formula & space group & functional & result \\
\hline
Li$_2$Mg$_2$S$_3$ & P6$_3$/mmc, #194 & r2SCAN & heat of formation -1.57 eV atom⁻¹ \\
LiWO$_3$F & C2/m, #12 & the Bethe-Salpeter equation (on r2SCAN's bands) & E$_b$^BSE (lowest singlet exciton) 2.378 eV; E(first bright exciton) − E(S$_1$) 1082 meV; energy spacing from the lowest singlet exciton (S$_1$) to the first nondark one 3 meV; total oscillator strength density of the lowest-lying bright exciton 1.91 per nm³; lowest bright exciton oscillator strength for optimally polarised light 5.7 per nm³; exciton singlet–triplet splitting 255.0 meV \\